Simulation summary

compound & space group & case & functional & remark & result \\
\hline
clean Cu(111) surface & - & surface Cu atom (bonded to 9 Cu, and to Hf of the adsorbate; 0.1 Å below the adsorbate-free surface's top heavy atom) beside the adsorbed product of the step HfCl4 → HfCl3* + Cl*, coverage 1.14 per nm² & r2SCAN+rVV10 & the product may have lower forms & shortest Cu–Cu bond length 2.43 Å; maximum Cu–Cu bond length 2.50 Å; substrate–adsorbate bond distance d(Cu–Hf) 2.48 Å \\
gas-phase abstraction Ir(EtCp)(cod) + OH → Ir(cyclo[CH2CH2CHCHCH2CHCHCH])(EtCp) + H2O & - & cod: 1,5-cyclooctadiene & transition-state theory with Eckart tunneling on ωB97M-V//ωB97X-D3(BJ) & not checked against measurements; overstated, as the saddle lies below the reactants & log10 of the per-collision reaction probability at 100 °C in the high-pressure limit -2.0; log10 of the per-collision reaction probability at 200 °C in the high-pressure limit -2.5; log10 of the per-collision reaction probability at 300 °C in the high-pressure limit -2.8; log10 of the per-collision reaction probability at 400 °C in the high-pressure limit -2.9 \\
Ni(CH$_2$CHCH$_2$) on Al/Ni-terminated NiAl(110) in the presence of preadsorbed Al(CH$_3$) (6.4 × 10¹⁴ cm⁻²) & - & 0.94 nm² cell & rev-vdW-DF2 & this method missed its lab check on clean surfaces; the layer rearranges into a higher form than its reference, and a lower one may exist & formation energy relative to Ni(s), CH$_4$(g) and H$_2$(g) 3.27 eV; ΔE$_{ads}$ relative to the clean surface (positive = weaker adsorption) 0.27 eV \\
ruthenium aluminide & Pm$\bar{3}$m, no. 221 & unsupported 0.75-nm-thick nanosheet with (100) faces, made, 5 atomic layers, both faces Al-terminated, with 5.6 N atoms/nm² adsorbed in an ordered layer on the top face & r2SCAN & this method missed its lab check on elements' work functions; the adsorbed layer is unstable against desorbing as molecules & WF (avg. of top and bottom faces) 3.83 eV \\
gallium phosphide & F$\bar{4}$3m, no. 216 & helium interstitial at an intrinsic-type stacking fault with (111) fault plane, charge 0 & r2SCAN (VASP) & not checked against measurements & segregation energy at the lowest-energy site in the fault (negative = bound) -0.225 eV \\
amorphous In-Ga oxide (In:Ga = 1:1) & - & O atom (neighbours Ga at 1.84 Å (which has 4 O), Ga at 1.86 Å (4 O), In at 2.17 Å (5 O)), defect-free, quenched sample 3, 1 eV broadening, energy scale calibrated to ZnO's measured peak & LAK with a full core hole on r2SCAN geometries & such values missed their lab check; a learned potential made the glass & photon energy at which the O K-edge absorption cross section first reaches 0.25 Mb 532.34 eV; normalized first moment of the O K-edge XAS spectrum over 528–548 eV 538.55 eV; O K-edge XAS peak position (1st of 2 peaks) 534.3 eV; photon energy of O K-edge absorption peak 2 of 2 540.0 eV \\
process MoHCl(g) + e⁻ → MoCl(g) + H⁺(g) + 2e⁻ & - & - & ωB97M-V//ωB97X-D3(BJ) & not checked against measurements & reaction threshold energy from thermochemistry at 0 K 15.93 eV \\
dissociative electron capture by gaseous CH$_2$CHO to give C$_2$H$_3$ + O⁻ & - & parent molecule: vinoxy radical & CCSD(T)//ωB97X-D3(BJ) & not checked against measurements & reaction threshold energy from thermochemistry at 0 K 3.98 eV \\
tetragonal Nb$_5$Ge$_3$ & - & r2SCAN structure & HSE06 + Boltzmann transport with a constant relaxation time & the same calculation in r2SCAN missed its lab check on Hall coefficients for a constant mean free path & ordinary low-field Hall coefficient R$_H$ for B ∥ a at 295 K (negative for electrons) -11.0 ×10⁻¹⁰ m³/C; normal Hall coefficient at 295 K in a weak magnetic field parallel to c (negative for n-type conduction) -4.93 ×10⁻¹⁰ m³/C; direction-averaged ordinary low-field Hall coefficient R$_H$ at 295 K (negative for electrons) -9.00 ×10⁻¹⁰ m³/C \\
Hf-substituted perovskite CaTiO$_3$ (4 Hf on Ti sites per 8 formula units) & - & one quasi-random cell, stress-free, space group P1, pseudocubic axes a ≤ b ≤ c & r2SCAN+rVV10 & not checked against measurements; includes local shifts around the defects & mean polar off-centring of titanium along the a axis 0.058 Å; average b-axis polar displacement of titanium atoms 0.041 Å; avg. Ti polar shift ∥ c 0.059 Å \\
formation of the ZnCl⁺/H⁻ ion pair in electron collisions with free ZnHCl molecules & - & - & CCSD(T)//ωB97X-D3(BJ) & not checked against measurements & reaction threshold energy from thermochemistry at 0 K 11.58 eV \\
Mg/Ti co-doped rocksalt GaN with 25% Mg and 25% Ti on the cation sites & - & stress-free, one quasi-random Ga24Mg12Ti12N48 cell & HSE06 on r2SCAN+rVV10 geometries & this method missed its lab check & computed E$_{gap}$ (counting any defect levels) 2.21 eV \\
O-precovered Ru(0001) (0.25 ML, hcp sites, 2×2) & - & surface Ru atom (bonded to O and 9 Ru, and to Cl of the adsorbate; 1.1 Å below the adsorbate-free surface's top heavy atom; one of 2 alike) beside reacted MoCl5 (split into Cl4Mo (on Ru) and Cl (on Ru)), coverage 0.99 per nm² & PBEsol ΔSCF on r2SCAN+rVV10 geometries & its lab check passed, but had no case like this; other products may be lower & BE(Ru 3d5/2) relative to the Fermi edge with single-line experimental calibration 280.18 eV; E$_B$(Ru 3d5/2) − E$_B$(substrate Ru 3d5/2) 0.19 eV \\
low-cristobalite SiO$_2$(101) carrying 4.9 single (Q³) SiOH groups per 100 Å² & - & reaction O-H* + BMe3 → O-BMe2* + CH4 (first ligand exchange), 1.63 nm² cell & HSE06-D3(BJ)//r2SCAN+rVV10 with a ωB97M-V cluster correction & not checked against measurements & reactant adsorption energy (negative if bound) -0.42 eV; overall reaction energy ΔE (isolated reactants → isolated products) -1.58 eV; reaction energy from isolated reactants to adsorbed products (before desorption) -1.73 eV; desorption energy E$_{des}$ of the gaseous product 0.14 eV \\
the reaction RhCp(CO)2* → Rh(CO)2* + (Cp)* on Rh(111) precovered with 1.3 (Cp) per nm² & - & 1.57 nm² cell & harmonic transition-state theory on r2SCAN+rVV10//rev-vdW-DF2 & the same calculation in rev-vdW-DF2 missed its lab check on clean surfaces' barriers; DFT didn't follow the whole path; the slab's lower magnetic state isn't used; may be too fast, as any rise to the separated fragments isn't counted & common logarithm of the reaction probability per surface collision from the gas phase at 300 °C, layer blocking not included 0.0 \\
a-In-Zn-O (cation ratio In:Zn = 5:1) & - & In atom (bonded to 5 O; 3.66 Å from the defect) at an O vacancy holding one H (charge -1; as H on metal; the missing O was bonded to 3 In; nearest metals In at 1.9 Å, In at 2.0 Å, In at 2.4 Å, In at 2.7 Å and Zn at 4.0 Å) & r2SCAN & not checked against measurements; a learned potential made the glass; the structure isn't a minimum in HSE06; it may ionize in a larger cell; metals trap two of the electrons, and in HSE06 such forms are almost never as stable as charge +1; without the cell's charged background, about 0.2 eV higher per unit of positive charge; with the core hole its sign may differ & ΔE$_B$(In 1s, initial state) with respect to the pristine-film In average -0.33 eV; In 1s binding energy shift in the initial-state approximation, relative to the same atom without the defect -0.02 eV \\
gaseous PH2(OtBu) & - & name: (tert-butoxy)phosphine & binary-encounter-Bethe (BEB) theory on Hartree-Fock orbitals with an ωB97M-V threshold & not checked against measurements & peak electron-impact TICS 15.5 Å²; incident electron energy at maximum ionization cross section 76 eV \\
bare α-Al2O3(0001) & - & surface Al atom (bonded to 3 O, and to O of the adsorbate; 0.5 Å above the adsorbate-free surface's top heavy atom) beside intact adsorbed CF3COOH, coverage 0.73 per nm² & HSE06 ΔSCF on r2SCAN+rVV10 geometries & its lab check passed, but had no case like this; at best metastable, as a reacted form is lower; a bond of the surface opens & E$_B$(Al 2p3/2) − E$_B$(substrate Al 2p3/2) 0.05 eV \\
free-standing ZrO$_2$ slab (parent phase: monoclinic P21/c, orientation: ($\bar{1}$01), cation layers: 8) & - & with 1 NH3 taken up on each face per 35 Å² cell & r2SCAN+rVV10 & not checked against measurements & mean metal–ligand bond length of surface NH$_3$ species attached to 1 metal centre 2.40 Å; mean Bader charge of surface μ_1-NH$_3$ 0.05 e; mean surface M–(μ_2-O) bond distance 2.06 Å; average net atomic charge (Bader) of surface oxygen with 2 cation neighbors -1.30 e; mean surface M–(μ_3-O) bond distance 2.12 Å; average net atomic charge (Bader) of surface oxygen with 3 cation neighbors -1.32 e \\
reaction of [HfCl$_2$(OH)$_2$(H$_2$O)$_2$] with H⁺ and Cl⁻ in water to give [HfCl$_3$(OH)(H$_2$O)$_2$] and H$_2$O & - & - & ωB97M-V/SMD//B3LYP-D4 with 12 explicit outer waters & not checked against measurements, and ωB97M-V/SMD's mean absolute error on binding constants is 1.8 log units & logarithm of the equilibrium constant (log_10 K) at 25 °C -0.4; Δ$_r$G⦵(25 °C) 2.1 kJ mol⁻¹ \\
an isolated pair of neutral Na and Y atoms & - & lowest electronic state found, relative to the separate atoms & scalar-relativistic PBE0 & not checked against measurements & pair interaction energy at an interatomic distance of 1.1 Å 57.62 eV; pair interaction energy at an interatomic distance of 1.2 Å 40.43 eV; pair interaction energy at an interatomic distance of 1.3 Å 28.45 eV; pair interaction energy at an interatomic distance of 1.4 Å 20.07 eV; pair interaction energy at an interatomic distance of 1.5 Å 14.09 eV; pair interaction energy at an interatomic distance of 1.6 Å 9.854 eV \\
amorphous InGaZnO$_4$ with 6.9 OH/nm² & - & reaction [C4H9S]* + HfCl4 → Cl* + [C4H9S]HfCl3 at a full inhibitor layer of butanethiol (bound by BuSH + OH* → C4H9S* + H2O; 5.2 per nm²), less one molecule per cell,, 1.16 nm² cell & r2SCAN+rVV10 & not checked against measurements; one patch of a glass that a learned potential made; the slab has a lower form & overall reaction energy, separated reactants to separated products 0.57 eV \\
gas-phase reaction WCp(CO)2(NO) → WCp(CO)2 + NO & - & - & PBE0-D3(BJ) & not checked against measurements; a ground state's spin is unsure & ΔH$_{diss}$(298 K) of the bond 391.5 kJ mol⁻¹; ΔS(298 K, 1 bar) for the reaction 190 J/(mol K) \\
CdTe & F-43m & Mg on Cd's site at the Cd core of the 30° Shockley partial, Burgers vector 1/6⟨112⟩, line along ⟨110⟩, glide plane (111), core structure: glide set, unreconstructed, one defect per 18.5 Å of line & r2SCAN & this method missed its lab check in Si; only the best place tried, as it's hardly bound or is repelled & defect–dislocation binding energy for q = 0, positive for attraction 0.01 eV \\
amorphous phase of In-Ga-Zn-O with 2:1:1 cation stoichiometry & - & O atom (bonded to 1 In, 1 Ga and 1 Zn; 2.45 Å from the defect) at interstitial H (charge -1; as H on metal; nearest metals Zn at 1.6 Å, Ga at 1.8 Å, In at 3.0 Å, In at 3.2 Å and Zn at 3.3 Å) & HSE06 on r2SCAN geometries & such values missed their lab check; a learned potential made the glass; usually not the lowest form at this charge & ¹⁷O quadrupole coupling constant (C_Q) 5.38 MHz \\
SiHF* on mixed Ru/Si-terminated RuSi(110) (CsCl structure) & - & - & rev-vdW-DF2 & - & d$_{min}$(Si–Ru), adsorbate Si to surface Ru 2.44 Å; shortest Si-Si bond length at the adsorbate/surface interface 2.87 Å; d_F–Si of the adsorbed species 1.63 Å; d_Si–H of the adsorbed species 1.50 Å \\
gas-phase reaction ZnCl(NMe2) → ZnHCl + MeN=CH2 & - & - & transition-state theory on CCSD(T)//PBE0-D3(BJ) & not checked against measurements & log10 k$_{uni}$ (s⁻¹) in the high-pressure limit at 200 °C -6.4; log10 k$_{uni}$ (s⁻¹) in the high-pressure limit at 300 °C -2.9; log10 k$_{uni}$ (s⁻¹) in the high-pressure limit at 400 °C -0.4 \\
isolated Cu⁰–Y⁰ atom pair & - & lowest electronic state found, relative to the separate atoms & scalar-relativistic PBE0 & not checked against measurements & pair interaction energy at an interatomic distance of 2 Å 0.168 eV; pair interaction energy at an interatomic distance of 2.2 Å -1.010 eV \\
single interstitial Cu atom in a-Ge$_2$As$_3$Se$_5$ & - & Fermi level at mid-gap & r2SCAN+rVV10 on r2SCAN geometries & not checked against measurements; a learned potential made the glass; the guest binds to a flaw of the glass in some cells & most stable charge state 1 e \\
TiSi(210) surface reaction CHNH* → HCN* + H* (Si-terminated slab, cell edges b < c < a) & - & - & harmonic transition-state theory on optB88-vdW//rev-vdW-DF2 & the same calculation in rev-vdW-DF2 missed its lab check on barriers & log10(k$_f$/s⁻¹) at 200 °C 1.0; log10(k$_f$/s⁻¹) at 300 °C 3.2; log10(k$_f$/s⁻¹) at 400 °C 4.7; log10(k$_{rev}$/s⁻¹) at 300 °C, per site at unit coverages 2.7 \\
bare W(110) & - & (cyclopentadienyl)tris(dimethylamido)hafnium adsorbed on a full inhibitor layer of acetic acid (bound by AcOH → C2H3O2* + ½ H2; 7.4 per nm²), less one molecule per cell,, 1.48 nm² cell, gas at 10 Pa & transition-state theory on rev-vdW-DF2//r2SCAN+rVV10 & not checked against measurements; with estimated vibrations & log10 θ$_{eq}$ of the intact molecule at 250 °C, neglecting reactions -12.1 \\
isolated Ga⁰–Tc⁰ atom pair & - & lowest electronic state found, head-on collision, by centre-of-mass energy & scalar-relativistic LDA & not checked against measurements & closest-approach distance at 1000 eV 0.612 Å; closest-approach distance at 3000 eV 0.4395 Å \\